compound & symmetry & theory & result \\
\hline
orthorhombic NiRu$_{3}$Ga$_{4}$ & Pmmm & r2SCAN & interband ε$_{2}$ at 3 eV 11; interband ε$_{2}$ at 5 eV 5.9 \\
orthorhombic ScTi$_{2}$NiIr$_{2}$Al$_{3}$ & Amm2 & r2SCAN & interband ε$_{2}$ at 3 eV 18; interband ε$_{2}$ at 5 eV 9.3 \\
HfTa2Mo & Immm & r2SCAN & interband ε$_{2}$ at 0.5 eV 72; interband ε$_{2}$ at 0.75 eV 36; interband ε$_{2}$ at 1 eV 25; interband ε$_{2}$ at 1.25 eV 25; interband ε$_{2}$ at 1.5 eV 21; interband ε$_{2}$ at 2 eV 18 \\
orthorhombic MgIrB$_{4}$ & Pbam & r2SCAN & interband ε$_{2}$ at 3 eV 11; interband ε$_{2}$ at 5 eV 10 \\
PdAu8Sn2 & Immm & r2SCAN & interband ε$_{2}$ at 3 eV 9.1; interband ε$_{2}$ at 5 eV 5.3 \\
orthorhombic AgIn & Pmmn & r2SCAN & interband ε$_{2}$ at 3 eV 8.1; interband ε$_{2}$ at 5 eV 2.1 \\
monoclinic Ga$_{2}$Al & C2/m & r2SCAN & interband ε$_{2}$ at 0.5 eV 72; interband ε$_{2}$ at 0.75 eV 63; interband ε$_{2}$ at 1 eV 83; interband ε$_{2}$ at 1.25 eV 72; interband ε$_{2}$ at 1.5 eV 46; interband ε$_{2}$ at 2 eV 28 \\
tetragonal Ho$_{2}$InGe$_{2}$ & P4/mbm & r2SCAN & interband ε$_{2}$ at 0.5 eV 31; interband ε$_{2}$ at 0.75 eV 27; interband ε$_{2}$ at 1 eV 30; interband ε$_{2}$ at 1.25 eV 30; interband ε$_{2}$ at 1.5 eV 25; interband ε$_{2}$ at 2 eV 25 \\
orthorhombic Ba$_{3}$InGaGe$_{2}$ & Imm2 & r2SCAN & interband ε$_{2}$ at 3 eV 13; interband ε$_{2}$ at 5 eV 5.7 \\
Sc3C2 & R-3c & r2SCAN & interband ε$_{2}$ at 3 eV 8.8; interband ε$_{2}$ at 5 eV 7.6 \\
MoSi & P4/nmm & r2SCAN & interband ε$_{2}$ at 0.5 eV 46; interband ε$_{2}$ at 0.75 eV 30; interband ε$_{2}$ at 1 eV 22; interband ε$_{2}$ at 1.25 eV 21; interband ε$_{2}$ at 1.5 eV 27; interband ε$_{2}$ at 2 eV 29 \\
trigonal Nb$_{4}$Ge$_{2}$CN & P$\bar{3}$m1 & r2SCAN & interband ε$_{2}$ at 0.5 eV 32; interband ε$_{2}$ at 0.75 eV 34; interband ε$_{2}$ at 1 eV 36; interband ε$_{2}$ at 1.25 eV 37; interband ε$_{2}$ at 1.5 eV 40; interband ε$_{2}$ at 2 eV 21 \\
tetragonal ScPd$_{4}$CuGa$_{2}$ & P4/mmm & r2SCAN & interband ε$_{2}$ at 0.5 eV 57; interband ε$_{2}$ at 0.75 eV 33; interband ε$_{2}$ at 1 eV 14; interband ε$_{2}$ at 1.25 eV 7.4; interband ε$_{2}$ at 1.5 eV 7.8; interband ε$_{2}$ at 2 eV 16 \\
monoclinic Ta$_{2}$Pd$_{6}$Pt & C2/m & r2SCAN & interband ε$_{2}$ at 3 eV 22; interband ε$_{2}$ at 5 eV 8.4 \\
orthorhombic Y$_{2}$InB$_{2}$ & Cmmm & r2SCAN & interband ε$_{2}$ at 0.5 eV 39; interband ε$_{2}$ at 0.75 eV 29; interband ε$_{2}$ at 1 eV 24; interband ε$_{2}$ at 1.25 eV 19; interband ε$_{2}$ at 1.5 eV 18; interband ε$_{2}$ at 2 eV 17 \\
trigonal Sc$_{2}$MgZn$_{3}$ & P$\bar{3}$m1 & r2SCAN & interband ε$_{2}$ at 0.5 eV 46; interband ε$_{2}$ at 0.75 eV 35; interband ε$_{2}$ at 1 eV 25; interband ε$_{2}$ at 1.25 eV 17; interband ε$_{2}$ at 1.5 eV 15; interband ε$_{2}$ at 2 eV 13 \\
trigonal MgNi$_{2}$In$_{2}$ & P$\bar{3}$m1 & r2SCAN & interband ε$_{2}$ at 0.5 eV 16; interband ε$_{2}$ at 0.75 eV 23; interband ε$_{2}$ at 1 eV 14; interband ε$_{2}$ at 1.25 eV 15; interband ε$_{2}$ at 1.5 eV 12; interband ε$_{2}$ at 2 eV 9.3 \\
orthorhombic Sc$_{2}$GaAl$_{3}$ & Pmm2 & r2SCAN & interband ε$_{2}$ at 3 eV 18; interband ε$_{2}$ at 5 eV 9.3 \\
tetragonal YRh$_{4}$Ge$_{6}$ & I$\bar{4}$2m & r2SCAN & interband ε$_{2}$ at 0.5 eV 35; interband ε$_{2}$ at 0.75 eV 17; interband ε$_{2}$ at 1 eV 16; interband ε$_{2}$ at 1.25 eV 13; interband ε$_{2}$ at 1.5 eV 10; interband ε$_{2}$ at 2 eV 20 \\
Y8SiSe4S3 & R-3m & r2SCAN & interband ε$_{2}$ at 3 eV 4.0; interband ε$_{2}$ at 5 eV 6.1 \\
orthorhombic Ca$_{6}$CuGa$_{5}$ & Cmmm & r2SCAN & interband ε$_{2}$ at 0.5 eV 52; interband ε$_{2}$ at 0.75 eV 25; interband ε$_{2}$ at 1 eV 15; interband ε$_{2}$ at 1.25 eV 14; interband ε$_{2}$ at 1.5 eV 13; interband ε$_{2}$ at 2 eV 11 \\
tetragonal La$_{5}$Ru$_{2}$In & I4/mcm & r2SCAN & interband ε$_{2}$ at 0.5 eV 67; interband ε$_{2}$ at 0.75 eV 54; interband ε$_{2}$ at 1 eV 43; interband ε$_{2}$ at 1.25 eV 39; interband ε$_{2}$ at 1.5 eV 32; interband ε$_{2}$ at 2 eV 25 \\
orthorhombic PuGa$_{4}$ & Imma & r2SCAN & interband ε$_{2}$ at 3 eV 18; interband ε$_{2}$ at 5 eV 8.6 \\
tetragonal Ba$_{2}$PtSbN & P4/mmm & r2SCAN+rVV10 & interband ε$_{2}$ at 3 eV 7.7; interband ε$_{2}$ at 5 eV 6.3 \\
monoclinic Y$_{6}$Ge$_{2}$Te$_{3}$S & C2/m & r2SCAN+rVV10 & interband ε$_{2}$ at 0.5 eV 3.8; interband ε$_{2}$ at 0.75 eV 3.8; interband ε$_{2}$ at 1 eV 2.2; interband ε$_{2}$ at 1.25 eV 5.2; interband ε$_{2}$ at 1.5 eV 9.4; interband ε$_{2}$ at 2 eV 9.9 \\
monoclinic CoPtS$_{4}$ & C2/m & r2SCAN+rVV10 & interband ε$_{2}$ at 0.5 eV 6.0; interband ε$_{2}$ at 0.75 eV 15; interband ε$_{2}$ at 1 eV 23; interband ε$_{2}$ at 1.25 eV 16; interband ε$_{2}$ at 1.5 eV 15; interband ε$_{2}$ at 2 eV 13 \\
hexagonal Sc$_{3}$Ru$_{3}$Ge$_{2}$B & P$\bar{6}$2m & r2SCAN & interband ε$_{2}$ at 3 eV 21; interband ε$_{2}$ at 5 eV 11 \\
Ca6ZnGa & I4/mmm & r2SCAN & interband ε$_{2}$ at 0.5 eV 89; interband ε$_{2}$ at 0.75 eV 38; interband ε$_{2}$ at 1 eV 27; interband ε$_{2}$ at 1.25 eV 20; interband ε$_{2}$ at 1.5 eV 13; interband ε$_{2}$ at 2 eV 5.1 \\
La2PdPtSi4 & Amm2 & r2SCAN & interband ε$_{2}$ at 0.5 eV 47; interband ε$_{2}$ at 0.75 eV 34; interband ε$_{2}$ at 1 eV 24; interband ε$_{2}$ at 1.25 eV 18; interband ε$_{2}$ at 1.5 eV 17; interband ε$_{2}$ at 2 eV 16 \\
NbPdSn & P63/mmc & r2SCAN & interband ε$_{2}$ at 0.5 eV 65; interband ε$_{2}$ at 0.75 eV 51; interband ε$_{2}$ at 1 eV 36; interband ε$_{2}$ at 1.25 eV 27; interband ε$_{2}$ at 1.5 eV 21; interband ε$_{2}$ at 2 eV 15 \\
tetragonal CuZnS$_{2}$ & P$\bar{4}$m2 & r2SCAN & interband ε$_{2}$ at 3 eV 0.31; interband ε$_{2}$ at 5 eV 2.4 \\
monoclinic InSb$_{2}$Se & P2$_{1}$/m & r2SCAN+rVV10 & interband ε$_{2}$ at 3 eV 16; interband ε$_{2}$ at 5 eV 6.5 \\